DFT results

With AFQMC on cohesion (against r²SCAN), we obtain for Ba3TeO4Cl2 (No. 38) a ΔE_coh (AFQMC − DFT) of -0.05 eV atom⁻¹.
Calculations on calcium magnesium nitride (CaMg2N2) (No. 164) with AFQMC on cohesion (against r²SCAN) yield a ΔE_coh (AFQMC − DFT) of -0.11 eV atom⁻¹.
Calculations on GeTeSe (I212121) with AFQMC on cohesion (against r²SCAN+rVV10) yield a ΔE_coh (AFQMC − DFT) of -0.08 eV atom⁻¹.
With AFQMC on cohesion (against r²SCAN), we obtain for LiAgF4 (No. 12) a ΔE_coh (AFQMC − DFT) of -0.16 eV atom⁻¹.
With AFQMC on cohesion (against r²SCAN+rVV10), we obtain for RbClF2 (No. 140) a ΔE_coh (AFQMC − DFT) of -0.12 eV atom⁻¹.
Calculations on anti-K2NiF4-type Ca4As2O with AFQMC on cohesion (against r²SCAN+rVV10) yield a ΔE_coh (AFQMC − DFT) of -0.39 eV atom⁻¹.
With AFQMC on cohesion (against r²SCAN), we obtain for rutile germanium dioxide a ΔE_coh (AFQMC − DFT) of 0.07 eV atom⁻¹.
Calculations on sodium bifluoride (NaHF2) (No. 166) with AFQMC on cohesion (against r²SCAN) yield a ΔE_coh (AFQMC − DFT) of 0.05 eV atom⁻¹.
Calculations on Li2BaCaN2 (No. 115) with AFQMC on cohesion (against r²SCAN) yield a ΔE_coh (AFQMC − DFT) of -0.06 eV atom⁻¹.
With AFQMC on cohesion (against r²SCAN), we obtain for MgBe2N2 (No. 164) a ΔE_coh (AFQMC − DFT) of -0.10 eV atom⁻¹.
With AFQMC on cohesion (against r²SCAN+rVV10), we obtain for GaBr (Cmcm) a ΔE_coh (AFQMC − DFT) of -0.05 eV atom⁻¹.
Calculations on CsCuO (Cmcm) with AFQMC on cohesion (against r²SCAN) yield a ΔE_coh (AFQMC − DFT) of -0.08 eV atom⁻¹.
With AFQMC on cohesion (against r²SCAN), we obtain for Li4BaP2 (R-3m) a ΔE_coh (AFQMC − DFT) of 0.07 eV atom⁻¹.
With AFQMC on cohesion (against r²SCAN+rVV10), we obtain for beryllium phosphide (Be3P2) (No. 115) a ΔE_coh (AFQMC − DFT) of -0.21 eV atom⁻¹.
Calculations on ordered Ba0.4Sr0.6O (No. 139) with AFQMC on cohesion (against r²SCAN+rVV10) yield a ΔE_coh (AFQMC − DFT) of -0.24 eV atom⁻¹.
Calculations on Si2(CN2)N2 (No. 41) with AFQMC on cohesion (against r²SCAN) yield a ΔE_coh (AFQMC − DFT) of 0.00 eV atom⁻¹.